Calculated properties

- CsMgGaTe<sub>3</sub> [Cmcm, no. 63]: HSE06+D3 net magnetic moment μ 0.00 μB/atom
- Y11BeW12O48 [P1]: r2SCAN+U mean atomic volume 12.8 Å3/atom
- LiCuCdSiSe4 [I-4]: r2SCAN+rVV10 mean atomic volume 22.7 Å3/atom
- Li<sub>6</sub>Cd<sub>2</sub>ZnSi<sub>3</sub>Se<sub>12</sub> [I-4, no. 82]: r2SCAN+rVV10 density 4.04 g cm⁻³, decomposition energy ΔE<sub>d</sub> (compound minus competing phases) 6 meV/atom, energy of cohesion 3.49 eV per atom
- MnAl2O5 [Cc]: HSE06 theoretical electronic band gap 2.95 eV
- beryllium carbonate (BeCO<sub>3</sub>) [P6<sub>3</sub>/m, no. 176], (0001)-oriented surface: r2SCAN+rVV10 surface energy 0.09 J/m²
- Ta<sub>19</sub>Nb<sub>4</sub>Pb<sub>2</sub> [P4/mmm, no. 123]: r2SCAN formation energy from the elements 0.03 eV per atom
- (0001)-oriented Mo<sub>2</sub>AlC MAX phase surface: r2SCAN surface energy 2.49 J/m²